Calculated properties

crystal & space group & case & theory & remark & result \\
\hline
amorphous Ga-Zn oxide (Ga:Zn = 1:5) & - & Zn atom (bonded to 4 O; 3.46 Å from the defect) at an O vacancy (charge +2; the missing O was bonded to 1 Ga and 3 Zn; nearest metals Zn at 1.8 Å, Zn at 2.1 Å, Zn at 2.3 Å, Ga at 2.5 Å and Zn at 3.2 Å) & r2SCAN & such values missed their lab check; a learned potential made the glass & nuclear quadrupole coupling constant C_Q of ⁶⁷Zn 22.6 MHz; asymmetry ηQ of the quadrupole coupling tensor 0.82 \\
zincblende zinc sulphide & F-43m & interstitial H (H_i), total magnetic moment 0 μB for q = +1 and 1 μB for q = 0 & HSE06 & a lower electronic state was found; one charge is never the lowest (negative U); one vibration describes it poorly; such barriers missed their lab check, and real ones can be far lower & classical h⁺ capture barrier (CCD curve crossing, q_initial = 0) 0.12 eV \\
Sr-Mo co-doped m-HfO2 (P21/c), 3.12 cat% Sr and 3.12 cat% Mo & - & σ = 0, single SQS configuration, Hf30SrMoO64 & HSE06 on r²SCAN+rVV10 geometries & not checked against measurements & computed bandgap energy (counting any defect levels) 2.86 eV \\
Hf substituting for one Ni atom in the outermost layer of the ferromagnetic Ni(111) surface & - & - & r²SCAN+rVV10 on rescaled rev-vdW-DF2 geometries & the same calculation in rev-vdW-DF2 missed its lab check on pure metals & ΔE for host + Hf(s) → host with Hf replacing one Ni + Ni(s, ferromagnetic) -1.23 eV; impurity segregation energy, E(this site) − E(same site type 4.0 Å deep) -0.45 eV \\
beta-Ga2O3 & C2/m & S on O's site next to interstitial H, on the O site with 3 Ga neighbours at a mean 1.91 Å, net spin 0 μB at charge +3 and 1 μB at charge +2 & HISS & a lower electronic state was found; one charge is never the lowest (negative U); the pair isn't bound at some charges; from an extrapolated curve; such values missed their lab check & energy released on relaxing charge state +2 from the equilibrium geometry of charge state +3 to its own 2.88 eV \\
gaseous BiMe3 & - & name: trimethylbismuth & binary-encounter-Bethe (BEB) theory on G0W0 levels//ωB97X-D3(BJ) & not checked against measurements & total cross section for ionization by electron impact at 70 eV 15.3 Å²; total cross section for ionization by electron impact at 100 eV 14.4 Å²; total cross section for ionization by electron impact at 200 eV 10.9 Å²; total cross section for ionization by electron impact at 500 eV 6.13 Å²; total cross section for ionization by electron impact at 1000 eV 3.65 Å² \\
the reaction Ru(acac)2(CO)2* + O* → Ru(CH3C(O)CHC(CH2)O)(acac)(CO)2* + OH* on Ru(0001) precovered with 5.0 O per nm² & - & 1.59 nm² cell, acac: acetylacetonate & optB88-vdW//rev-vdW-DF2 & the same calculation in rev-vdW-DF2 missed its lab check on clean surfaces' barriers & barrier height from the separately adsorbed reactants 0.94 eV \\
the gas-phase protolysis Ta(CH3)3(NH2)Cl + NH3 → Ta(CH3)3(NH2)2 + HCl & - & - & transition-state theory with Eckart tunneling on PBE0-D3(BJ)//ωB97X-D3(BJ) & the same calculation in ωB97M-V missed its lab check on rates; a lower saddle may exist & log10 of the high-pressure-limit rate constant (cm³ molecule⁻¹ s⁻¹) at 100 °C -23.2; log10 of the high-pressure-limit rate constant (cm³ molecule⁻¹ s⁻¹) at 200 °C -20.6; log10 of the high-pressure-limit rate constant (cm³ molecule⁻¹ s⁻¹) at 300 °C -19.1; log10 of the high-pressure-limit rate constant (cm³ molecule⁻¹ s⁻¹) at 400 °C -18.2 \\
SiO2/GaN(1-100) & - & N vacancy with added 2 H (charge +3; 0.3 Å into the amorphous SiO2 from the interface; nearest its centre are O at 1.5 Å, Ga at 2.0 Å and H at 2.0 Å) in a stack & PBEsol on HSE06 geometries & atoms' shifts narrowly missed their lab check; one small model of the interface; atoms move off their sites; the passivant doesn't stay bonded at the defect; a lower structure may be missing & initial-state O 1s binding energy shift due to the defect, for a single atom 4.2 Å from the defect centre 1.07 eV; initial-state Si 2p binding energy shift due to the defect, for a single atom 4.2 Å from the defect centre 2.12 eV; initial-state Si 2p binding energy shift due to the defect, for a single atom 4.3 Å from the defect centre 1.40 eV; initial-state Ga 2p binding energy shift due to the defect, for a single atom 4.4 Å from the defect centre 1.22 eV; initial-state O 1s binding energy shift due to the defect, for a single atom 4.6 Å from the defect centre 1.58 eV; initial-state Ga 2p binding energy shift due to the defect, for a single atom 4.7 Å from the defect centre 1.25 eV \\
gaseous Zr(vinyl)Cl3 & - & name: trichloro(vinyl)zirconium & binary-encounter-Bethe (BEB) theory on G0W0 levels//ωB97X-D3(BJ) & not checked against measurements & Maxwellian EII rate coefficient at kT_e = 2 eV 3.8e-16 m³/s; Maxwellian EII rate coefficient at kT_e = 3 eV 3.7e-15 m³/s; Maxwellian EII rate coefficient at kT_e = 5 eV 2.6e-14 m³/s; Maxwellian EII rate coefficient at kT_e = 10 eV 1.4e-13 m³/s \\
wurtzite Ga0.67Sc0.33N(0001) capacitor with Zr-terminated ZrB2(0001) electrodes under short-circuit boundary conditions & - & 8 cation planes thick, ordered alloy with zigzag chains of the rarer cation, AlB2-type ZrB2 strained to fit the film, single domain, at the interface that the polarization points toward & r²SCAN+rVV10 & not checked against measurements; an interface reacted; the film reconstructed here & interlayer spacing between the last cation layer of the film and the first electrode layer 2.74 Å; buckling Δz of the first electrode plane 0.09 Å; total Bader charge in the interface-side half of the electrode slab 10.48 e/nm²; average net Bader charge of the outermost N in the film -1.73 e; maximum height of the film's N atoms above its outermost cation plane 1.45 Å \\
otherwise H-covered Si(110) & - & reaction C2H4(g) → C2H4* (addition to dangling bonds; one C atom bonds to each site) at two top atoms that face each other across a trough (bare Si and bare Si), 1.25 nm² cell & r²SCAN+rVV10 & - & zero-point correction to ΔE_rxn, from the separated reactants to the product 0.12 eV \\
AlClI(ads) on Ni2Al3(10-11) with Al termination & - & - & rev-vdW-DF2 & this method missed its lab check & formation energy relative to Al(s), HCl(g), HI(g) and H2(g) -3.50 eV \\
hydroxylated m-HfO2(-111) slab with 2.3 singly coordinated and 2.3 bridge-bonded OH groups per nm² of surface & - & Br atom (bonded to Si, and to Hf of the surface; one of 2 alike) of intact adsorbed SiBr4, adsorbed at a surface density of 0.76 × 10¹⁴ per cm² & HSE06 ΔSCF on r²SCAN+rVV10 geometries & not checked against measurements; partly dissociated, with a bond stretched by over 18%; at best metastable, as a reacted form is lower & Br 3d5/2 binding energy minus that of Br bonded to Si in gaseous SiBr4 -2.43 eV \\
gaseous Pb2(hmds)2(OiPr)2 in the saturated vapor over solid Pb2(hmds)2(OiPr)2 & - & crystal of discrete molecules packed in P-1, 1 f.u. in the primitive cell & r²SCAN+rVV10//rev-vdW-DF2 & the same calculation in rev-vdW-DF2 missed its lab check on differences between like compounds; melting and decomposition are ignored & mol. frac. at temp. where VP is 1 Torr 0.99 \\
β-Si3N4(10-10) with NH2 at 4.5 × 10¹⁴ cm⁻² and NH at 4.5 × 10¹⁴ cm⁻² & - & reaction N-H* + WF6 → N-WF5* + HF (first ligand exchange), periodic cell with a 1.32 nm² cross section & rev-vdW-DF2//r²SCAN+rVV10 & not checked against measurements; other bonds change too & reaction energy with reactants and products at infinite separation -0.72 eV; ΔE (separated reactants → adsorbed products, before desorption) -1.27 eV; energy cost of releasing the product molecule from the surface into the gas phase 0.55 eV \\